Computed values

Within DFT (HSE06), NaV2O4 [C2/c, #15] is found to have a bandgap of the HSE06 calculation used as input to G0W0 of 1.24 eV.

iron orthogermanate [Fd-3m, #227] was studied in DFT (HSE06), where its bandgap of the HSE06 calculation used as input to G0W0 equals 2.17 eV.

Within DFT (HSE06), ScMoO2 [C2/c, #15] is found to have a bandgap of the HSE06 calculation used as input to G0W0 of 0.29 eV.

Sc3VO6 [R-3, #148] was studied in DFT (HSE06), where its bandgap of the HSE06 calculation used as input to G0W0 equals 2.94 eV.

Within DFT (HSE06), CaVSi2O6 [C2/c, #15] is found to have a bandgap of the HSE06 calculation used as input to G0W0 of 3.35 eV.

Within DFT (HSE06), ZnVP2S6 [C2] is found to have a bandgap of the HSE06 calculation used as input to G0W0 of 2.99 eV.

Within DFT (HSE06), Sr2CuF6 [Cmce, #64] is found to have a bandgap of the HSE06 calculation used as input to G0W0 of 5.55 eV.

Within DFT (HSE06), SnVO4 [I41md] (start: HSE06) is found to have a bandgap of the HSE06 calculation used as input to G0W0 of 2.79 eV.

Within DFT (HSE06), Bi2NiO6 [P4_2/mnm, #136] is found to have a bandgap of the HSE06 calculation used as input to G0W0 of 0.63 eV.

CaIrO3-type iron(III) oxide was studied in DFT (HSE06), where its bandgap of the HSE06 calculation used as input to G0W0 equals 2.33 eV.

Within DFT (HSE06), Al2VO5 [Cmcm] is found to have a bandgap of the HSE06 calculation used as input to G0W0 of 2.27 eV.

MgFeTi4O10 [Amm2, #38] was studied in DFT (HSE06), where its bandgap of the HSE06 calculation used as input to G0W0 equals 2.00 eV.

Within DFT (HSE06), R-phase BFO is found to have a bandgap of the HSE06 calculation used as input to G0W0 of 3.39 eV.

Within DFT (HSE06), Ba2NiWO6 [Fm-3m] is found to have a bandgap of the HSE06 calculation used as input to G0W0 of 4.54 eV.

ZnNi9O10 [P-1, #2] was studied in DFT (HSE06), where its bandgap of the HSE06 calculation used as input to G0W0 equals 4.09 eV.

AgVAs2S6 [P1, #1] was studied in DFT (HSE06), where its bandgap of the HSE06 calculation used as input to G0W0 equals 1.74 eV.

chromium(II) orthosilicate [Fddd, #70] was studied in DFT (HSE06), where its bandgap of the HSE06 calculation used as input to G0W0 equals 3.95 eV.